Computed values

Compound  Space group  System  Theory  Vacuum work function [eV]
TiMoCu  #129  (100)-oriented surface, 4.7 Å film  r2SCAN+D3(BJ)  3.8